transition-state theory on PBEsol with r2SCAN+rVV10's prefactor gives a single W adatom on Cu(111) with 0.25 ML Zn substituted into the top layer (remark: not checked against measurements; the added element's arrangement is assumed) a rate per path of hopping in the easiest direction (25 °C) of 1.4e+07 s⁻¹, a rate per path of hopping in the easiest direction (100 °C) of 1.4e+08 s⁻¹, a rate per path of hopping in the easiest direction (250 °C) of 1.9e+09 s⁻¹ and a rate per path of hopping in the easiest direction (400 °C) of 8.3e+09 s⁻¹.